Computed values

amorphous SiO$_{2}$ with 4.1 OH/nm², MoCl5 adsorbed on a full inhibitor layer of 2,2,6,6-tetramethyl-3,5-heptanedione (enol) (bound by Hthd + OH* → C11H19O2* + H2O; 1.4 per nm²), less one molecule per cell,, lateral cell area: 1.45 nm²; optB88-vdW//r²SCAN+rVV10 (remark: not checked against measurements; one patch of a glass that a learned potential made; the slab has a lower form); molecular adsorption energy (negative if bound): -1.35 eV